Simulation summary

We ran PBEsol ΔSCF on r2SCAN+rVV10 geometries on an N atom (in C7H14HfN3; bonded to H, N and Hf; accepting an H bond from N) of the adsorbed product of the step N-Hf(C5H5)(NMe2)2* + N2H4 → N-Hf(C5H5)(NMe2)(NHNH2)* + HNMe2 (earlier: HfCp(NMe2)3 binds at N-H and loses NMe2 as HNMe2) on β-Si3N4(0001) with 6.0 NH2 and 6.0 NH per nm² (coverage 0.67 per nm²) (remark: its lab check passed, but had no case like this; the product may have lower forms) and found that its N 1s XPS binding energy referred to the vacuum level of the surface before adsorption and calibrated to a single measured peak is 402.92 eV and its E$_B$(N 1s) − E$_B$(substrate N 1s) is 2.37 eV.
When an N atom (in C6H20InN3; bonded to 2 C and In; accepting an H bond from O) of reacted In(NMe2)3 (turned into C6H20InN3 (with H2 from the slab, on O)) on α-cristobalite SiO$_2$(101) with 4.9 Q³ silanols/nm² (surface coverage 0.61 nm⁻²) is calculated with PBEsol ΔSCF on r2SCAN+rVV10 geometries (remark: its lab check passed, but had no case like this; other products may be lower), the N 1s XPS binding energy referred to the vacuum level of the surface before adsorption and calibrated to a single measured peak is 404.25 eV.